First-principles data

PET-OMat-S (machine-learned potential) predicts that Ti2NiCu (No. 129) has a compression modulus of 137 GPa.
HSE06@PBE predicts that a two-dimensional (2D) nanosheet of InGaS2 (bilayer, 180° twist, S on top of Ga) has a calculated smallest valence-to-conduction band gap at the same k-point of 2.287 eV.
HSE06@PBE predicts that a two-dimensional (2D) nanosheet of WSSe (parallel bilayer, Se-on-W stacking) (remark: doubtful) has a CBM depth below vacuum of 4.41 eV.
MACE-MPA-0 (machine-learned potential) gives TaNb3C4 (No. 25) an average volume per atom of 11.3 Å^3/atom.
BLYP gives a two-dimensional (2D) nanosheet of WSeTe (bilayer, 180° twist, Te on top of Se) (remark: doubtful) an ionization energy of 5.13 eV.
GGA-PBEsol gives Mn2NiCuBi2 (No. 115) an average volume per atom of 18.7 Å^3/atom.
GGA-PBE gives In3Ga3P5As (No. 8) (1:1 superlattice) an average electron effective mass of 0.07 mₑ.
PET-MAD-S 1.6 (machine-learned potential) predicts that PbSi2Ge3 (No. 44) has an enthalpy of formation of 0.12 eV per atom.
LDA gives a two-dimensional (2D) nanosheet of Pt2SeTe (remark: doubtful) an electron work function of 4.82 eV.
PET-OMat-S (machine-learned potential) gives Ti4Ta2AlCrC4 (No. 164) (2:2 superlattice) an average volume per atom of 12.8 Å^3/atom.
GGA-PBEsol predicts that a two-dimensional (2D) nanosheet of CdI2 has a calculated smallest valence-to-conduction band gap at the same k-point of 2.605 eV.
PET-OMat-S (machine-learned potential) predicts that HfTiO4 (No. 119) (1:1 superlattice) has an average volume per atom of 12.9 Å^3/atom.